Hf₂GaAl₃ (space group R-3m), neutral aluminum-on-gallium antisite defect, relative to the pure elements, supercell of 24 atoms by PBEsol -> formation energy 0.11 eV
PbCo₂F₆ (space group P-31m), neutral fluorine vacancy, relative to the pure elements, supercell of 27 atoms by r2SCAN -> formation energy 5.28 eV
TeO₃ (space group P6₃22), substitutional tantalum impurity at the tellurium site, 1 out of 12 by r2SCAN (remark: doubtful) -> substitution energy -6.05 eV
Mn₂ZrWO₈ (space group Cmmm) by MACE-MPA-0 (machine-learned potential) (remark: not the ground state) -> volume 12.1 Å³ per atom
Rh4Co (space group I4/m) by r2SCAN -> lattice constant a 5.932 Å, lattice constant c 3.789 Å, density 11.72 g/cm³, mean distance to the nearest neighbour 2.630 Å, shortest distance between two atoms 2.628 Å
Ti2MnPd9 (space group P4/mmm), Re substituting for Mn, 1 in 4 by r²SCAN+rVV10 -> substitution energy 2.16 eV
Ir₆Zn₅Ge (space group Cmmm) by PBEsol -> bulk modulus 241 GPa
CaV₂O₅ (space group Pmmn), substitutional nitrogen impurity at the oxygen site (next to 1 V), 1 out of 20 by vdW-DF-cx (remark: not the ground state) -> net spin moment of the cell 7 μB, largest spin moment on one atom 0.949 μB
Ca₂N₂S (space group C2/c), (010)-oriented surface, d_slab = 3.9 Å by r2SCAN -> mean distance to the nearest neighbour 1.960 Å, distance between the film's outermost nuclei 2.312 Å, shortest distance between two atoms 1.238 Å
wolframite-type ZnWO₄, substitutional lanthanum impurity at the tungsten site, 1 out of 4 by r2SCAN -> theoretical widest gap near the Fermi level 2.188 eV, theoretical gap between filled and empty levels 0.000 eV
Pt₇Ag₆ (space group R-3m), (10-11)-oriented surface, d_slab = 13.5 Å by r²SCAN+SOC -> work function 4.73 eV
NaLaSe2 (space group R-3m), (10-10) surface, 12.5 Å film by PBEsol -> surface energy 0.84 J/m²
SrAuBiSe₃ (space group P2₁/m), (010)-oriented surface, d_slab = 12.2 Å by HSE06 (remark: doubtful: it includes the strain energy of another functional's geometry) -> surface energy 0.18 J/m²
Fe₃CoPt₄Ni₆ (space group Pm) by r2SCAN (remark: doubtful: it includes the strain energy of another functional's geometry) -> formation energy -0.04 eV per atom
Cu₂GeSeTe₂ (space group Imm2), (100)-oriented surface, d_slab = 4.2 Å by vdW-DF-C09 -> electron affinity 3.95 eV
GaAlBN₃ (space group Cc), neutral aluminum-on-boron antisite defect, 36-site supercell by PBEsol -> theoretical widest gap near the Fermi level 3.872 eV, theoretical gap between filled and empty levels 3.872 eV